Formula	Space group	Functional	Result
ordered Cd0.5Zn0.5Te	I-42d, tetragonal	r²SCAN	density 5.67 g/cm^3; energy above the convex hull of competing phases 5 meV per atom; cohesive energy 2.33 eV/atom
VS2	P63/mmc, hexagonal	r²SCAN+rVV10	density 3.65 g/cm^3; energy above the convex hull of competing phases 22 meV per atom; cohesive energy 4.74 eV/atom; DOS(EF) 0.24 per eV per atom